Formula, Symmetry, Theory, Result
Heusler YPd₂Pb, "Fm3̄m, No. 225", r²SCAN, solar-weighted absorptance of a planar surface 41 %; localised surface plasmon Q factor (−ε1/ε2) for 633 nm light 0.86; reflectance at 633 nm 66 %; luminous transmittance in daylight (10 nm film) 48 %
LiTlHgTe2, I-4m2, r2SCAN+rVV10, static εr 47.2
PtBr2, Pnnm, r2SCAN+rVV10, maximum zone-center phonon frequency without the nonanalytic correction 240 cm^-1; position of the strongest Raman peak 216 cm^-1; absolute Raman efficiency of the dominant line at wavenumbers greater than 50 cm⁻¹ 4014.6 10⁻⁹ per cm and steradian; total Raman dS/dΩ (non-LO modes with ω > 50 cm⁻¹) 7998.4 10⁻⁹ per cm and steradian; integrated intensity of the dominant Raman line normalised to the sum over all lines above 50 cm⁻¹ (LO lines excluded) 50 %
Cd₃Se₂Br₂, "Pmc2₁, No. 26", r2SCAN+D4, exfoliation energy normalised by in-plane area 9.1 meV/Å^2